Calculated properties

When CH3 adsorbed on Ru(10-15) already carrying 8.9 O adatoms per square nanometre (lateral cell area: 1.35 nm²) is calculated with rev-vdW-DF2 (remark: the layer rearranges into a higher form than its reference, and a lower one may exist; the search may have missed a lower arrangement of the layer), the shortest bond from adsorbate C to surface Ru is 2.14 Å and the longest C-H bond length within the adsorbate is 1.13 Å.